Calculated properties

Crystal & Symmetry & Method & Result \\
\hline
Lu2O2IBr & P21/m & HSEsol & calculated least direct gap 4.35 eV; calculated band gap with spin-orbit coupling 4.20 eV; density 7.46 g/cm³; energy above competing phases 6 meV/atom \\
Sr2Hf2Te5Se & Pmc21 & r2SCAN+rVV10 & density 6.75 g/cm³; energy above competing phases 71 meV/atom; cohesive energy 4.67 eV/atom; states at Fermi level 0.00 per eV per atom \\
L12 HfRh3 & - & DFT-PBE & energy of formation -0.72 eV/atom \\
BiVO4 (bismuth vanadate) & Cm & DFT-PBE & net moment 0.00 μB/atom \\